DFT results

PBE run on MnRu₄Si₃ (space group P4/mmm) finished: magnetic moment = 0.0 μB per atom
r2SCAN run on Sc₂IrIn (space group Fm3̄m) finished: magnetic moment = 0.0 μB per atom
r²SCAN+rVV10 run on SbF5 (space group P63/mmc) finished: magnetic moment = 0.0 μB per atom
r²SCAN+rVV10 run on Cs₂AgPtCl₆ (space group P4/mmm) finished: magnetic moment = 0.0 μB per atom
r2SCAN run on Ti₄Re₃Cu (space group Im3̄m) finished: magnetic moment = 0.0 μB per atom
r2SCAN run on BaAl₂O(BO₃)₂ (space group Cm) finished: magnetic moment = 0.0 μB per atom
r2SCAN run on Mn₂CoP₂ (space group P4₂/nmc) finished: magnetic moment = 0.0 μB per atom
r2SCAN run on V₂Rh₆B (space group Fm3̄m) finished: magnetic moment = 0.0 μB per atom
r2SCAN run on Nd₅GaSb₃ (space group P6₃/mcm) (remark: 4f moments left out) finished: magnetic moment = 0.0 μB per atom
r2SCAN run on CeCdV2O8 (space group I-4m2) finished: magnetic moment = 0.0 μB per atom
r2SCAN run on ReO₂ (space group I4/m) finished: magnetic moment = 0.0 μB per atom
vdW-DF3-opt2 run on La4Te3I2 (space group P-3m1) finished: magnetic moment = 0.0 μB per atom
r2SCAN run on NaAlMo₂O₈ (space group P3̄m1) finished: magnetic moment = 0.0 μB per atom
r²SCAN+rVV10 run on Rb₂CrI₄ (space group Cmce) (remark: the magnetic order is undecided) finished: magnetic moment = 0.6 μB per atom
r2SCAN run on CsGdS₂ (space group R3̄m) finished: magnetic moment = 0.0 μB per atom
r²SCAN+rVV10 run on Tl₂HgO₂ (space group P3̄m1) finished: magnetic moment = 0.0 μB per atom
HSE06+D3 run on KCuF4 (space group Cmc21) finished: magnetic moment = 0.0 μB per atom
r²SCAN+U run on KCo₂F₆ (space group Imma) finished: magnetic moment = 0.1 μB per atom
HSE06 run on RbSrAlF₆ (space group F4̄3m) finished: magnetic moment = 0.0 μB per atom
r2SCAN run on FeIr (space group P6̄m2) finished: magnetic moment = 0.0 μB per atom
r²SCAN+rVV10 run on Li₄P₂Se₆ (space group P3̄1m) finished: magnetic moment = 0.0 μB per atom
r²SCAN+U run on CrV2O6 (space group Pc) finished: magnetic moment = 0.4 μB per atom
r2SCAN run on RbNa2ScF6 (space group R3) finished: magnetic moment = 0.0 μB per atom
r2SCAN run on Ni3Cu (space group R-3m) (remark: the magnetic order is undecided) finished: magnetic moment = 0.0 μB per atom
r2SCAN run on Th₂Pd₂In (space group P4/mbm) finished: magnetic moment = 0.0 μB per atom
PBE0 run on Y₃BO₆ (space group Cmc2₁) finished: magnetic moment = 0.0 μB per atom
PBE run on cubic PbHfO3 (space group Pm-3m) finished: magnetic moment = 0.0 μB per atom
r2SCAN run on CoNi14In7 (space group C2/m) (remark: the magnetic order is undecided) finished: magnetic moment = 0.3 μB per atom
r²SCAN+rVV10 run on Cs₂CdI₄ (space group Cmc2₁) finished: magnetic moment = 0.0 μB per atom
r²SCAN+rVV10 run on Cs₂NaYI₆ (space group Fm3̄m) finished: magnetic moment = 0.0 μB per atom
PBE run on LiTlI₄ (space group C2) finished: magnetic moment = 0.0 μB per atom
r2SCAN run on TiIr₃Te₆ (space group P3̄1c) finished: magnetic moment = 0.1 μB per atom